We ran r2SCAN meta-GGA on HfZr3N4 in Pm-3m and found that its compression modulus is 271 GPa.
When Sn4S5TeSe2 in Cm, monoclinic is calculated with MACE-MPA-0 (machine-learned potential), the compression modulus is 34 GPa.
We ran SevenNet-0 (machine-learned potential) on Zn3S2Te in R3, rhombohedral and found that its compression modulus is 56 GPa.
We ran MACE-MPA-0 (machine-learned potential) on Ta2NbGe6 in C222, orthorhombic and found that its compression modulus is 185 GPa.